Computed values

Calculations on Nb2VFe [P4/mmm] with DFT-r2SCAN yield a mean interband ε″ (800–2500 nm) of 45.

Calculations on Zr2Pt2Zn [P4/mbm] with DFT-r2SCAN yield a mean interband ε″ (800–2500 nm) of 44.

With DFT-r2SCAN, we obtain for Hf3Ti2Sb3 [P63/mcm] a mean interband ε″ (800–2500 nm) of 34.

Calculations on Sc2MgHfP4 [P2/m] with DFT-r2SCAN yield a mean interband ε″ (800–2500 nm) of 9.5.

With DFT-r2SCAN, we obtain for Ru4InSn6 [I-42m] a mean interband ε″ (800–2500 nm) of 21.

Calculations on LaHfRh2 [P4/mmm] with DFT-r2SCAN yield a mean interband ε″ (800–2500 nm) of 35.

Calculations on Sc2SbTe [P6_3/mmc] with r2SCAN+rVV10 yield a mean interband ε″ (800–2500 nm) of 13.

Calculations on AgAu5Bi [P4/mmm] with DFT-r2SCAN yield a mean interband ε″ (800–2500 nm) of 44.

With r2SCAN+rVV10, we obtain for Y5IrTe4 [I4/mmm] a mean interband ε″ (800–2500 nm) of 12.

With DFT-r2SCAN, we obtain for CoPd2Ag [R-3m] a mean interband ε″ (800–2500 nm) of 31.

With DFT-r2SCAN, we obtain for WPd2Pt [P4mm] a mean interband ε″ (800–2500 nm) of 43.

Calculations on SrRu2BP [I4mm] with DFT-r2SCAN yield a mean interband ε″ (800–2500 nm) of 19.

With r2SCAN+rVV10, we obtain for CaLaBi6 [P4/mmm] a mean interband ε″ (800–2500 nm) of 43.

With DFT-r2SCAN, we obtain for Hf2TlC MAX phase a mean interband ε″ (800–2500 nm) of 23.

With DFT-r2SCAN, we obtain for Y7Ir2Se2 [Imm2] a mean interband ε″ (800–2500 nm) of 30.

Calculations on Zr2Ni2As3 [C2/m] with DFT-r2SCAN yield a mean interband ε″ (800–2500 nm) of 35.

Calculations on La3HfAs4 [Cmmm] with r2SCAN+rVV10 yield a mean interband ε″ (800–2500 nm) of 2.6.

With DFT-r2SCAN, we obtain for YRhSn [Pnma] a mean interband ε″ (800–2500 nm) of 28.

With DFT-r2SCAN, we obtain for Ag2AuZn2 [Immm] a mean interband ε″ (800–2500 nm) of 26.

With DFT-r2SCAN, we obtain for BaCu5P3 [Cmcm] a mean interband ε″ (800–2500 nm) of 20.

With DFT-r2SCAN, we obtain for ordered Hf0.5Ti0.5Ni [P2_1/m] a mean interband ε″ (800–2500 nm) of 43.

With DFT-r2SCAN, we obtain for CaAgSi2 [Pnma] a mean interband ε″ (800–2500 nm) of 18.

With DFT-r2SCAN, we obtain for NiCu5 [Amm2] a mean interband ε″ (800–2500 nm) of 32.

With DFT-r2SCAN, we obtain for WFe3Al2 [P4/mmm] a mean interband ε″ (800–2500 nm) of 37.